Simulation summary

YNaSSe in No. 65
functional: DD-r2SCANH
calculated band gap: 3.16 eV

ordered Sn₀.₁Si₀.₉ in No. 160
functional: PET-MAD-S 1.6 (machine-learned potential)
formation energy: 0.07 eV per atom